Calculated properties

compound & symmetry & case & theory & remark & ballistic conductance per width (Fermi level shifted by -0.2 eV) [G₀/nm] & ballistic conductance per width (Fermi level shifted by -0.1 eV) [G₀/nm] & ballistic conductance per width (Fermi level shifted by +0.1 eV) [G₀/nm] & ballistic conductance per width (Fermi level shifted by +0.2 eV) [G₀/nm] \\
\hline
copper (Cu) & Fm$\bar{3}$m, no. 225 & self-supporting film (orientation (110), thickness 1.39 nm), 11 ML, T = 300 K, I ∥ [1$\bar{1}$0] & r2SCAN & not checked against measurements & 20.9 & 21.1 & 21.4 & 21.9 \\
MoP & P-6m2 & free-standing 0.84 nm thick (10-10) film, 6 atomic layers, unlike faces with the top one P-terminated, with 9.7 H atoms/nm² adsorbed in an ordered layer on the top face, 300 K, current along [1-210] & r2SCAN & not checked against measurements & 5.77 & 5.90 & 7.66 & 6.85 \\